Calculated properties

Within DFT-LDA, tetragonal MgHgS2 (space group No. 115) (at 1 GPa) is found to have a cell volume per atom of 22.8 A^3/atom.
Within r2SCAN meta-GGA, rhombohedral CdZn6Se7 (space group No. 160) is found to have a cell volume per atom of 23.5 A^3/atom.
trigonal MgCd3Hg2Te6 (space group No. 156) was studied in MACE-MPA-0 (machine-learned potential), where its cell volume per atom equals 36.6 A^3/atom.
Within HSE06+D3(BJ), In3AlS6 (space group Cm) is found to have a cell volume per atom of 21.5 A^3/atom.